Simulation summary

When gaseous IrH(acac)I (acac: acetylacetonate) is calculated with ωB97X-D3(BJ), the dipole moment μ is 6.79 D. We ran ωB97M-V without VV10//ωB97X-D3(BJ) on gaseous AlH(OMe)2 (name: hydridodimethoxoaluminium) and found that its μ is 1.06 D. When gaseous Zr(NHiPr)(NMe2)3 is calculated with PBE0-D3(BJ), the electric dipole moment is 0.37 D, the HOMO level is -5.68 eV, the calculated frontier orbital energy gap is 5.36 eV, the ZPVE is 927.1 kJ mol⁻¹, the standard-state entropy at 298 K is 648 J/(mol K) and the ω of the strongest IR band (harmonic) is 2958 cm⁻¹. When gaseous Sb(CF3)3 (name: tris(trifluoromethyl)antimony) is calculated with ωB97M-V without VV10//ωB97X-D3(BJ), the μ is 2.47 D. We ran ωB97M-V without VV10//ωB97X-D3(BJ) on gaseous Mn(allyl)2 (name: bis(allyl)manganese) (remark: a ground state's spin is unsure) and found that its μ is 1.00 D. When gaseous Hf(NMe2)3(OH) is calculated with PBE0-D3(BJ), the electric dipole moment is 0.73 D, the HOMO level is -5.86 eV, the calculated frontier orbital energy gap is 5.53 eV, the ZPVE is 671.5 kJ mol⁻¹, the standard-state entropy at 298 K is 585 J/(mol K) and the ω of the strongest IR band (harmonic) is 2965 cm⁻¹. We ran PBE0-D3(BJ) on gaseous In(triaz)3 (triaz: 1,3-diisopropyltriazenido) and found that its electric dipole moment is 0.00 D, its HOMO level is -6.11 eV, its calculated frontier orbital energy gap is 5.77 eV, its ZPVE is 1611.1 kJ mol⁻¹, its standard-state entropy at 298 K is 885 J/(mol K) and its ω of the strongest IR band (harmonic) is 3131 cm⁻¹. When gaseous B(CH2CH3)(CH3)2 is calculated with ωB97X-D3(BJ), the dipole moment μ is 0.04 D. When gaseous V(SH)2 (name: bis(sulfanyl)vanadium) is calculated with ωB97M-V without VV10//ωB97X-D3(BJ), the μ is 0.25 D. We ran ωB97X-D3(BJ) on gaseous Ru(OC6H5)(C2H5)(CO)2 and found that its dipole moment μ is 2.91 D. When gaseous AlH(NHMe) (name: hydrido(methylamido)aluminium) is calculated with ωB97M-V without VV10//ωB97X-D3(BJ), the μ is 1.08 D. We ran PBE0-D3(BJ) on gaseous CrBr2 and found that its electric dipole moment is 2.10 D, its HOMO level is -7.50 eV, its calculated frontier orbital energy gap is 3.28 eV, its ZPVE is 4.0 kJ mol⁻¹, its standard-state entropy at 298 K is 327 J/(mol K) and its ω of the strongest IR band (harmonic) is 390 cm⁻¹. We ran ωB97M-V without VV10//ωB97X-D3(BJ) on gaseous c-C5F8 (name: octafluorocyclopentene) and found that its μ is 1.04 D and its static electronic polarizability (α_xx + α_yy + α_zz)/3 is 9.47 Å3. When gaseous HfI4 is calculated with ωB97X-D3(BJ), the dipole moment μ is 0.00 D. When gaseous RuO(dmbd)(CO)2 (dmbd: 2,3-dimethylbutadiene) is calculated with ωB97X-D3(BJ), the dipole moment μ is 4.21 D. When gaseous NiI2 is calculated with PBE0-D3(BJ), the dipole moment μ is 0.00 D, the HOMO energy is -7.96 eV, the calculated HOMO-LUMO gap (E_LUMO − E_HOMO) is 3.51 eV, the zero-point vibrational energy is 3.7 kJ mol⁻¹ and the S_m° (T = 298 K) is 319 J/(mol K). We ran scalar-relativistic r2SCAN on an isolated As⁰–Sr⁰ atom pair (lowest state found, positive when the dipole vector (− to +) points toward Sr) and found that its μ(R = 2.2 Å) is 8.12 D and its μ(R = 2.4 Å) is 6.90 D. When an isolated Na⁰–Y⁰ atom pair (lowest state found, positive when the dipole vector (− to +) points toward Y) is calculated with scalar-relativistic r2SCAN, the μ(R = 0.2 Å) is 2.23 D, the μ(R = 0.25 Å) is 2.57 D, the μ(R = 0.3 Å) is 3.04 D, the μ(R = 0.35 Å) is 3.41 D, the μ(R = 0.4 Å) is 3.63 D and the μ(R = 0.45 Å) is 3.59 D. When gaseous MoO(OSiH3)F3 is calculated with ωB97X-D3(BJ), the dipole moment μ is 2.97 D. When gaseous MoO2I2 is calculated with ωB97X-D3(BJ), the dipole moment μ is 1.74 D. When gaseous Hf(SMe)4 (name: tetrakis(methanethiolato)hafnium) is calculated with ωB97M-V without VV10//ωB97X-D3(BJ), the μ is 0.02 D. When an isolated pair of neutral Ge and Mo atoms (lowest electronic state found, positive if the Mo end is positive) is calculated with scalar-relativistic r2SCAN, the μ(R = 1.3 Å) is -0.98 D, the μ(R = 1.4 Å) is -0.46 D, the μ(R = 1.5 Å) is 0.01 D, the μ(R = 1.6 Å) is 0.41 D, the μ(R = 1.8 Å) is 1.10 D and the μ(R = 2 Å) is 1.64 D. When gaseous GeH(OH) (name: hydrido(hydroxo)germanium) is calculated with ωB97M-V without VV10//ωB97X-D3(BJ), the μ is 1.55 D. When gaseous Ti(NMe2)2(OH) (name: bis(dimethylamido)(hydroxo)titanium) is calculated with ωB97M-V without VV10//ωB97X-D3(BJ), the μ is 0.76 D.